First-principles data

With DFT (r2SCAN), we obtain for an O atom (bonded to 1 In and 3 Zn; 3.47 Å from the defect) at an O vacancy holding one H (charge -1; as H on metal; the missing O was bonded to 4 In; nearest metals In at 1.9 Å, In at 2.2 Å, In at 2.3 Å, In at 2.7 Å and Zn at 2.9 Å) in amorphous In-Zn oxide (In:Zn = 1:2) (remark: not checked against measurements; a learned potential made the glass; it may ionize in a larger cell; metals trap two of the electrons, and in HSE06 such forms are almost never as stable as charge +1; without the cell's charged background, about 0.2 eV higher per unit of positive charge; with the core hole its sign may differ) an O 1s binding energy shift in the initial-state approximation, relative to the O mean in the pristine film of 0.25 eV and an initial-state O 1s core-level shift (CLS) from the same atom's binding energy in the pristine structure of 0.08 eV.
With DFT (r2SCAN), we obtain for an O atom (bonded to 2 In and 1 Ga; 3.18 Å from the defect) at interstitial H (charge +1; as a hydroxyl; nearest metals Ga at 2.4 Å, In at 2.7 Å, Zn at 2.9 Å, In at 2.9 Å and Zn at 3.2 Å) in amorphous InGaZnO4 of low density (4.75 g/cm³) (remark: not checked against measurements; a learned potential made the glass; without the cell's charged background, about 0.2 eV higher per unit of positive charge; with the core hole its sign may differ) an O 1s binding energy shift in the initial-state approximation, relative to the O mean in the pristine film of -0.26 eV and an initial-state O 1s core-level shift (CLS) from the same atom's binding energy in the pristine structure of 0.05 eV.
With DFT (r2SCAN), we obtain for an O atom (bonded to 2 In and 1 Ga; 3.75 Å from the defect) at interstitial H (charge -1; as a hydroxyl; nearest metals In at 2.6 Å, Ga at 2.8 Å, Ga at 2.8 Å, In at 2.9 Å and Ga at 3.0 Å) in amorphous In-Ga-O with In:Ga = 3:1 (remark: not checked against measurements; a learned potential made the glass; it may ionize in a larger cell; metals trap two of the electrons, and in HSE06 such forms are almost never as stable as charge +1; without the cell's charged background, about 0.2 eV higher per unit of positive charge; with the core hole its sign may differ) an O 1s binding energy shift in the initial-state approximation, relative to the O mean in the pristine film of -0.12 eV and an initial-state O 1s core-level shift (CLS) from the same atom's binding energy in the pristine structure of -0.04 eV.
With DFT (r2SCAN), we obtain for an O atom (of a hydroxyl; neighbours Zn at 1.91 Å (which has 4 O), Zn at 2.05 Å (5 O); H at 0.966 Å; 0.97 Å from the defect) at interstitial H (charge -1; as a hydroxyl; nearest metals Zn at 2.5 Å, Zn at 2.6 Å, Ga at 2.9 Å, In at 3.4 Å and Ga at 3.5 Å) in non-crystalline In–Ga–Zn oxide with [In]:[Ga]:[Zn] = 1:1:2 (remark: not checked against measurements; a learned potential made the glass; metals trap two of the electrons, and in HSE06 such forms are almost never as stable as charge +1; without the cell's charged background, about 0.2 eV higher per unit of positive charge; with the core hole its sign may differ) an O 1s binding energy shift in the initial-state approximation, relative to the O mean in the pristine film of 0.55 eV and an initial-state O 1s core-level shift (CLS) from the same atom's binding energy in the pristine structure of 0.06 eV.
With DFT (r2SCAN), we obtain for an O atom (bonded to 3 In and 1 Zn; 3.30 Å from the defect) at an O vacancy holding two H (charge +2; as one H on metal and a hydroxyl; the missing O was bonded to 4 In; nearest metals In at 2.1 Å, In at 2.2 Å, In at 2.3 Å, In at 2.3 Å and In at 3.4 Å) in non-crystalline In–Ga–Zn oxide with [In]:[Ga]:[Zn] = 10:1:1 (remark: not checked against measurements; a learned potential made the glass; without the cell's charged background, about 0.2 eV higher per unit of positive charge; with the core hole its sign may differ) an O 1s binding energy shift in the initial-state approximation, relative to the O mean in the pristine film of 0.14 eV and an initial-state O 1s core-level shift (CLS) from the same atom's binding energy in the pristine structure of 0.04 eV.
Calculations on an O atom (bonded to 2 In and 2 Zn; 3.47 Å from the defect) at an O vacancy holding one H (charge +1; as H on metal; the missing O was bonded to 2 Ga and 1 Zn; nearest metals Ga at 1.9 Å, Zn at 1.9 Å, Ga at 2.4 Å, Ga at 2.4 Å and Ga at 3.4 Å) in non-crystalline In–Ga–Zn oxide with [In]:[Ga]:[Zn] = 2:1:1 with DFT (r2SCAN) (remark: not checked against measurements; a learned potential made the glass; without the cell's charged background, about 0.2 eV higher per unit of positive charge; with the core hole its sign may differ) yield an O 1s binding energy shift in the initial-state approximation, relative to the O mean in the pristine film of 0.28 eV and an initial-state O 1s core-level shift (CLS) from the same atom's binding energy in the pristine structure of 0.06 eV.
With DFT (r2SCAN), we obtain for an O atom (bonded to 4 In; 3.31 Å from the defect) at interstitial H (charge -1; as a hydroxyl; nearest metals Zn at 2.7 Å, In at 2.7 Å, In at 2.8 Å, Zn at 2.8 Å and In at 3.0 Å) in amorphous In-Zn oxide (In:Zn = 1:1) (remark: not checked against measurements; a learned potential made the glass; it may ionize in a larger cell; metals trap two of the electrons, and in HSE06 such forms are almost never as stable as charge +1; includes a lasting rearrangement of the glass; without the cell's charged background, about 0.2 eV higher per unit of positive charge; with the core hole its sign may differ) an O 1s binding energy shift in the initial-state approximation, relative to the O mean in the pristine film of -0.12 eV and an initial-state O 1s core-level shift (CLS) from the same atom's binding energy in the pristine structure of -0.08 eV.
Calculations on an O atom (bonded to 3 In and 1 Zn; 3.59 Å from the defect) at an O vacancy holding one H (charge +1; as H on metal; the missing O was bonded to 3 In and 1 Zn; nearest metals Zn at 2.2 Å, In at 2.2 Å, In at 2.3 Å, In at 2.3 Å and Zn at 3.4 Å) in amorphous In-Zn-O with In:Zn = 2:1 with DFT (r2SCAN) (remark: not checked against measurements; a learned potential made the glass; without the cell's charged background, about 0.2 eV higher per unit of positive charge; with the core hole its sign may differ) yield an O 1s binding energy shift in the initial-state approximation, relative to the O mean in the pristine film of 0.22 eV and an initial-state O 1s core-level shift (CLS) from the same atom's binding energy in the pristine structure of 0.14 eV.
Calculations on an O atom (bonded to 2 In and 1 Zn; 3.93 Å from the defect) at an O vacancy holding one H (charge -1; as H on metal; the missing O was bonded to 1 In and 2 Ga; nearest metals Zn at 1.7 Å, In at 1.8 Å, In at 2.3 Å, In at 2.4 Å and Ga at 3.5 Å) in non-crystalline In–Ga–Zn oxide with [In]:[Ga]:[Zn] = 4:1:1 with DFT (r2SCAN) (remark: not checked against measurements; a learned potential made the glass; metals trap two of the electrons, and in HSE06 such forms are almost never as stable as charge +1; without the cell's charged background, about 0.2 eV higher per unit of positive charge; with the core hole its sign may differ) yield an O 1s binding energy shift in the initial-state approximation, relative to the O mean in the pristine film of -0.44 eV and an initial-state O 1s core-level shift (CLS) from the same atom's binding energy in the pristine structure of -0.13 eV.
Calculations on an O atom (bonded to 3 Zn; 3.93 Å from the defect) at interstitial H (charge -1; as a hydroxyl; nearest metals Zn at 2.4 Å, Zn at 2.4 Å, Zn at 2.6 Å, Zn at 2.6 Å and Zn at 3.3 Å) in amorphous Ga-Zn-O with Ga:Zn = 1:5 with DFT (r2SCAN) (remark: not checked against measurements; a learned potential made the glass; it may ionize in a larger cell; metals trap two of the electrons, and in HSE06 such forms are almost never as stable as charge +1; includes a lasting rearrangement of the glass; without the cell's charged background, about 0.2 eV higher per unit of positive charge; with the core hole its sign may differ) yield an O 1s binding energy shift in the initial-state approximation, relative to the O mean in the pristine film of -0.48 eV and an initial-state O 1s core-level shift (CLS) from the same atom's binding energy in the pristine structure of 0.00 eV.
Calculations on an O atom (bonded to 4 In; 3.82 Å from the defect) at interstitial H (charge -1; as a hydroxyl; nearest metals Zn at 2.3 Å, Zn at 2.6 Å, Zn at 2.6 Å, In at 2.7 Å and Ga at 3.0 Å) in amorphous In-Ga-Zn oxide (In:Ga:Zn = 5:1:3) with DFT (r2SCAN) (remark: not checked against measurements; a learned potential made the glass; it may ionize in a larger cell; metals trap two of the electrons, and in HSE06 such forms are almost never as stable as charge +1; without the cell's charged background, about 0.2 eV higher per unit of positive charge; with the core hole its sign may differ) yield an O 1s binding energy shift in the initial-state approximation, relative to the O mean in the pristine film of -0.19 eV and an initial-state O 1s core-level shift (CLS) from the same atom's binding energy in the pristine structure of 0.01 eV.
Calculations on an O atom (bonded to 1 Ga and 3 Zn; 3.24 Å from the defect) at an O vacancy holding one H (charge -1; as H on metal; the missing O was bonded to 2 Ga and 2 Zn; nearest metals Ga at 1.8 Å, Zn at 2.6 Å, Zn at 2.8 Å, Zn at 3.3 Å and Zn at 3.4 Å) in amorphous Ga-Zn-O with Ga:Zn = 1:2 with DFT (r2SCAN) (remark: not checked against measurements; a learned potential made the glass; metals trap two of the electrons, and in HSE06 such forms are almost never as stable as charge +1; includes a lasting rearrangement of the glass; without the cell's charged background, about 0.2 eV higher per unit of positive charge; with the core hole its sign may differ) yield an O 1s binding energy shift in the initial-state approximation, relative to the O mean in the pristine film of 0.09 eV and an initial-state O 1s core-level shift (CLS) from the same atom's binding energy in the pristine structure of -0.08 eV.
With DFT (r2SCAN), we obtain for an O atom (bonded to 4 Zn; 3.67 Å from the defect) at interstitial H (charge -1; as a hydroxyl; nearest metals Zn at 2.2 Å, Zn at 2.3 Å, In at 2.5 Å, Zn at 2.7 Å and Zn at 2.9 Å) in non-crystalline In–Ga–Zn oxide with [In]:[Ga]:[Zn] = 1:1:4 (remark: not checked against measurements; a learned potential made the glass; metals trap two of the electrons, and in HSE06 such forms are almost never as stable as charge +1; includes a lasting rearrangement of the glass; without the cell's charged background, about 0.2 eV higher per unit of positive charge; with the core hole its sign may differ) an O 1s binding energy shift in the initial-state approximation, relative to the O mean in the pristine film of -0.52 eV and an initial-state O 1s core-level shift (CLS) from the same atom's binding energy in the pristine structure of 0.06 eV.
With DFT (r2SCAN), we obtain for an O atom (bonded to 4 Ga; 3.18 Å from the defect) at interstitial H (charge -1; as H on metal; nearest metals Ga at 1.6 Å, Ga at 2.8 Å, Ga at 2.9 Å, Ga at 3.0 Å and Ga at 3.2 Å) in amorphous Ga2O3 (remark: not checked against measurements; a learned potential made the glass; usually not the lowest form at this charge; without the cell's charged background, about 0.2 eV higher per unit of positive charge; with the core hole its sign may differ) an O 1s binding energy shift in the initial-state approximation, relative to the O mean in the pristine film of 0.23 eV and an initial-state O 1s core-level shift (CLS) from the same atom's binding energy in the pristine structure of -0.30 eV.
Calculations on an O atom (bonded to 3 Ga; 3.78 Å from the defect) at interstitial H (charge +1; as a hydroxyl; nearest metals Zn at 2.5 Å, In at 2.7 Å, Zn at 2.8 Å, Ga at 3.0 Å and Zn at 3.0 Å) in non-crystalline In–Ga–Zn oxide with [In]:[Ga]:[Zn] = 1:3:2 with DFT (r2SCAN) (remark: not checked against measurements; a learned potential made the glass; without the cell's charged background, about 0.2 eV higher per unit of positive charge; with the core hole its sign may differ) yield an O 1s binding energy shift in the initial-state approximation, relative to the O mean in the pristine film of 0.02 eV and an initial-state O 1s core-level shift (CLS) from the same atom's binding energy in the pristine structure of 0.04 eV.
With DFT (r2SCAN), we obtain for an O atom (bonded to 2 Ga and 1 Zn; 2.95 Å from the defect) at interstitial H (charge -1; as H on metal; nearest metals Ga at 1.6 Å, Ga at 2.0 Å, Zn at 2.6 Å, Zn at 3.1 Å and In at 3.3 Å) in non-crystalline In–Ga–Zn oxide with [In]:[Ga]:[Zn] = 2:1:3 (remark: not checked against measurements; a learned potential made the glass; usually not the lowest form at this charge; without the cell's charged background, about 0.2 eV higher per unit of positive charge; with the core hole its sign may differ) an O 1s binding energy shift in the initial-state approximation, relative to the O mean in the pristine film of 0.27 eV and an initial-state O 1s core-level shift (CLS) from the same atom's binding energy in the pristine structure of 0.21 eV.